We ran PBEsol on the band of the O-H stretch of OH bonded to Si (one mode per cell) at the reacting site before the step O-SiMe3* + BCl3 → O-BCl2* + SiMe3Cl (earlier: SiMe3(NMe2) binds at O-H and loses NMe2 as HNMe2) on Q³ α-cristobalite SiO₂(101) surface (4.9 SiOH nm⁻²) (1.6 nm² cell) (remark: such values missed their lab check in r2SCAN+rVV10) and found that its harmonic normal-mode frequency is 3652 cm⁻¹.